First-principles data

With LAK ΔSCF on r2SCAN geometries, we obtain for a Ga atom (neighbours O at 1.85, 1.87, 1.89 and 2.08 Å; H at 1.76 Å; nearest metal In at 3.12 Å; 1.76 Å from the defect) at interstitial H (charge -1; as H on metal; nearest metals Ga at 1.8 Å, In at 2.1 Å, Zn at 2.6 Å, Zn at 2.7 Å and In at 3.0 Å) in amorphous In-Ga-Zn-O (In:Ga:Zn = 2:1:1) (remark: not checked against measurements; a learned potential made the glass; usually not the lowest form at this charge; without the cell's charged background, about 0.2 eV higher per unit of positive charge) a Ga 2p core-level shift (CLS) from the mean Ga binding energy in the pristine film of -0.27 eV.
With HSE06 ΔSCF on r2SCAN geometries, we obtain for a Ga atom (neighbours O at 1.79, 1.80 and 1.85 Å; H at 1.68 Å; nearest metal Zn at 2.96 Å; 1.64 Å from the defect) at an O vacancy holding one H (charge +1; as H on metal; the missing O was bonded to 2 In, 1 Ga and 1 Zn; nearest metals Ga at 1.6 Å, Zn at 2.0 Å, In at 2.2 Å, In at 2.6 Å and Zn at 3.3 Å) in non-crystalline InGaZnO4 formed by cooling at 3 kelvin per picosecond (remark: not checked against measurements; a learned potential made the glass; without the cell's charged background, about 0.2 eV higher per unit of positive charge) a Ga 2p core-level shift (CLS) from the mean Ga binding energy in the pristine film of 0.41 eV.